compound & space group & system & method & remark & result & expt. \\
\hline
Ge5Si2C & Pm & neutral antisite Ge on the C sublattice, 32-atom cell & DFT (LDA) & - & electronic density of states near the Fermi level (within about 0.4 eV) 0.069 states/eV per atom & - \\
Ni2TlSe2(101) surface & I4/mmm & 7.3 Å film & DFT (LDA) & - & work function 4.91 eV & - \\
G-phase Ti6Co7Al16 & - & Ru-for-Co substitution (site 1 of 2), 1 in 7 & DFT (PBEsol) & - & unit-cell parameter a 11.72 Å; mean distance between the dopant and its 8 nearest neighbours 2.460 Å; change in average atomic volume 1.530 % & - \\
Ti6Ir7Al16 & Fm-3m & Na substituting for Ti, 1 in 6 & DFT (r2SCAN) & - & electronic density of states near the Fermi level (within about 0.4 eV) 0.531 states/eV per atom & - \\
tetragonal BaMoO4 & - & Ti-for-Mo substitution, 1 in 4 & HISS & doubtful & calculated widest DOS gap near the Fermi level EF 3.324 eV & undoped BaMoO4 (scheelite, I41/a): optical gap = 4.47 eV (powder, ball-milled 30 min at 850 rpm, crystallite size 27 nm, UV-Vis absorption) \\
La4N2O3 & C2/m & - & DFT (PBEsol) & - & formation energy from the elements -2.49 eV/atom & - \\
Ni2PdCd4 & I4/mmm & - & SOGGA & - & atomic volume 15.7 Å³ per atom & - \\
Zr6VGa2 & - & (10-10) surface slab, about 13 Å thick (on the ordered crystal's own axes), with Sn for the outermost Ga & DFT (LDA) & - & electronic density of states near the Fermi level (within about 0.2 eV) 1.177 states/eV per atom & - \\